First-principles data

[a mean-field microkinetic model on RPBE//rev-vdW-DF2 (worse than guessing on published processes)] thermal atomic layer deposition of iridium on Ir(111) with Ir(EtCp)(CO)₂ as the precursor and N2O as the co-reactant, doses: 10 Pa for 2 s then 100 Pa for 10 s, with 5 s purges (remark: this model missed its lab check; the precursor already loosens a ligand as it lands; the model has no sink for the precursor's carbon, so any that stays limits growth; unlimited, CVD-like growth from an endless supply of gas, with solid C favoured): net growth per cycle (GPC) of Ir at 400 °C = 6.3 atoms/nm²